Simulation summary

* amorphous Se0.56S0.31Ge0.13: r²SCAN+rVV10 (remark: a learned potential made the glass; this method failed its lab check; its conductivities tend to be low) κAF at 600 K 0.126 W/m·K
* amorphous silicon-carbon-hydrogen (63 at.% Si, 23 at.% C and 14 at.% H, 2.222 g/cc): r²SCAN+rVV10 (remark: a learned potential made the glass; this method failed its lab check; its conductivities tend to be low) κAF at 600 K 0.744 W/m·K